First-principles data

According to r²SCAN, the (100) CuSn2Sr surface (No. 63) (outermost layer CuSn2Sr, subsurface CuSn2Sr) has a surface relaxation Δz of the outer Sr atoms (relative to the slab center, outward positive) of -0.13 Å and a surface relaxation Δz of the outer Cu atoms (relative to the slab center, outward positive) of -0.20 Å.
At the r²SCAN level, the (110) B2 iron monosilicide surface (outermost layer FeSi, subsurface FeSi) shows a surface relaxation Δz of the outer Fe atoms (relative to the slab center, outward positive) of -0.07 Å and a surface relaxation Δz of the outer Si atoms (relative to the slab center, outward positive) of 0.07 Å.
At the r²SCAN level, the (10-12) surface of Y2ScN3 (P-3m1) (ending in Y2ScN3 over Y2ScN3) shows a surface relaxation Δz of the outer Y atoms (relative to the slab center, outward positive) of 0.01 Å and a surface relaxation Δz of the outer Sc atoms (relative to the slab center, outward positive) of -0.21 Å.
According to r²SCAN, the (0001) KO2Y surface (No. 166) (outermost layer a half-occupied layer of K, subsurface O) (remark: The ionisation energy lies outside the usual range, so it may be wrong) has a surface relaxation Δz of the outer K atoms (relative to the slab center, outward positive) of -0.30 Å.
At the r²SCAN level, the (110) BBaLaS4 surface (No. 11) (outermost layer B, subsurface a half-occupied layer of S and S) shows a surface relaxation Δz of the outer B atoms (relative to the slab center, outward positive) of -0.65 Å.
At the r²SCAN+U level, the (01-12) F6NiSn surface (No. 148) (outermost layer a half-occupied layer of F, subsurface 2 F and NiSn) shows a surface relaxation Δz of the outer F atoms (relative to the slab center, outward positive) of 0.00 Å.
At the r²SCAN+rVV10 level, the (001) surface of Bi3AsTe3 (P21/m) (ending in Te over BiTe) shows a surface relaxation Δz of the outer Te atoms (relative to the slab center, outward positive) of -0.01 Å.
According to r²SCAN, the (100) GaMgN surface (No. 129) (outermost layer GaMgN, subsurface GaMgN) has a surface relaxation Δz of the outer Mg atoms (relative to the slab center, outward positive) of -0.30 Å, a surface relaxation Δz of the outer Ga atoms (relative to the slab center, outward positive) of 0.23 Å and a surface relaxation Δz of the outer N atoms (relative to the slab center, outward positive) of -0.25 Å.
According to r²SCAN, the (100) surface of Ir2Si (Pnma) (ending in Si over Ir) has a surface relaxation Δz of the outer Si atoms (relative to the slab center, outward positive) of -0.32 Å.
At the r²SCAN level, the (0001) LaNiP surface (No. 194) (outermost layer a half-occupied layer of La, subsurface NiP) shows a surface relaxation Δz of the outer La atoms (relative to the slab center, outward positive) of -0.37 Å.
According to r²SCAN, the (001) CaPtSb surface (No. 62) (outermost layer PtSb, subsurface Ca) has a surface relaxation Δz of the outer Sb atoms (relative to the slab center, outward positive) of 0.12 Å and a surface relaxation Δz of the outer Pt atoms (relative to the slab center, outward positive) of -0.46 Å.
According to r²SCAN, the (001) TaW surface (No. 74) (outermost layer W, subsurface Ta) has a surface relaxation Δz of the outer W atoms (relative to the slab center, outward positive) of -0.14 Å.
According to r²SCAN, the (112) surface of CeCoIn5 (P4/mmm) (ending in 2 In over CeCoIn) has a surface relaxation Δz of the outer In atoms (relative to the slab center, outward positive) of 0.12 Å.
At the r²SCAN+rVV10 level, the (001) surface of BaSn2S5 (Pccn) (ending in Ba over 3 S) shows a surface relaxation Δz of the outer Ba atoms (relative to the slab center, outward positive) of -0.49 Å.
At the r²SCAN level, the (100) Al9Gd2Ir3 surface (No. 63) (outermost layer GdIrAl2, subsurface Al) shows a surface relaxation Δz of the outer Gd atoms (relative to the slab center, outward positive) of 0.10 Å, a surface relaxation Δz of the outer Al atoms (relative to the slab center, outward positive) of 0.02 Å and a surface relaxation Δz of the outer Ir atoms (relative to the slab center, outward positive) of -0.16 Å.
According to r²SCAN, the (010) Ba8CuIn2 surface (No. 12) (outermost layer Ba8CuIn2, subsurface Ba8CuIn2) has a surface relaxation Δz of the outer Cu atoms (relative to the slab center, outward positive) of -0.82 Å and a surface relaxation Δz of the outer In atoms (relative to the slab center, outward positive) of -0.22 Å.
According to r²SCAN, the (100) γ-C2S surface (outermost layer Ca, subsurface 2 O) has a surface relaxation Δz of the outer Ca atoms (relative to the slab center, outward positive) of -0.34 Å.
At the r²SCAN level, the (101) Pd2Si2Y surface (No. 139) (outermost layer a half-occupied layer of Y, subsurface Pd) shows a surface relaxation Δz of the outer Y atoms (relative to the slab center, outward positive) of -0.36 Å.
According to r²SCAN, the (101) surface of CaPtSn (Pnma) (ending in Ca over Pt, Ca and Sn) has a surface relaxation Δz of the outer Ca atoms (relative to the slab center, outward positive) of -0.05 Å.
At the r²SCAN+rVV10 level, the (101) O6Sb2U surface (No. 12) (outermost layer O (out of SbO2), subsurface O, SbO (out of SbO2) and U) shows a surface relaxation Δz of the outer O atoms (relative to the slab center, outward positive) of -0.12 Å.
According to r²SCAN, the (110) surface of AgHg2BS4 (Pmn21) (ending in Ag over S) has a surface relaxation Δz of the outer Ag atoms (relative to the slab center, outward positive) of -0.58 Å.
At the r²SCAN level, the (2-21) Ca4N4Zr surface (No. 2) (outermost layer Ca4N4Zr, subsurface Ca4N4Zr) shows a surface relaxation Δz of the outer Zr atoms (relative to the slab center, outward positive) of -0.06 Å.
At the r²SCAN+rVV10 level, the (102) chalcopyrite copper aluminum telluride surface (outermost layer CuAlTe2, subsurface CuAlTe2) shows a surface relaxation Δz of the outer Al atoms (relative to the slab center, outward positive) of -0.75 Å and a surface relaxation Δz of the outer Cu atoms (relative to the slab center, outward positive) of -0.60 Å.
At the r²SCAN level, the (110) ClO4TmW surface (No. 2) (outermost layer O, subsurface Cl and W) shows a surface relaxation Δz of the outer O atoms (relative to the slab center, outward positive) of -0.02 Å.
According to r²SCAN, the (010) NbTi6Zn5 surface (No. 65) (outermost layer Ti2Zn2, subsurface Ti2NbZn) has a surface relaxation Δz of the outer Ti atoms (relative to the slab center, outward positive) of -0.14 Å.
At the r²SCAN level, the (201) N4Y3Zr surface (No. 65) (outermost layer N4Y3Zr, subsurface N4Y3Zr) shows a surface relaxation Δz of the outer Y atoms (relative to the slab center, outward positive) of -0.03 Å and a surface relaxation Δz of the outer Zr atoms (relative to the slab center, outward positive) of -0.21 Å.
According to r²SCAN, the (001) LaOs2Si2 surface (No. 139) (outermost layer a half-occupied layer of La, subsurface Si) has a surface relaxation Δz of the outer La atoms (relative to the slab center, outward positive) of -0.36 Å.
At the r²SCAN level, the (101) Ruddlesden–Popper bilayer strontium ruthenate surface (No. 139) (outermost layer a half-occupied layer of Sr, subsurface O, Sr and O) shows a surface relaxation Δz of the outer Sr atoms (relative to the slab center, outward positive) of -0.31 Å.
According to r²SCAN, the (111) surface of ThAu2In (Fm-3m) (ending in half a plane of In over Au) has a surface relaxation Δz of the outer In atoms (relative to the slab center, outward positive) of -0.27 Å.
According to r²SCAN, the (110) VW3 surface (No. 225) (outermost layer VW3, subsurface VW3) has a surface relaxation Δz of the outer V atoms (relative to the slab center, outward positive) of -0.07 Å and a surface relaxation Δz of the outer W atoms (relative to the slab center, outward positive) of -0.06 Å.
At the r²SCAN level, the (010) thortveitite-type scandium disilicate surface (outermost layer Sc, subsurface 2 O) shows a surface relaxation Δz of the outer Sc atoms (relative to the slab center, outward positive) of -0.26 Å.
According to r²SCAN+U, the (10-1) surface plane of cryolite-type sodium hexafluorovanadate(III) (outermost layer F, subsurface F) has a surface relaxation Δz of the outer F atoms (relative to the slab center, outward positive) of -0.17 Å.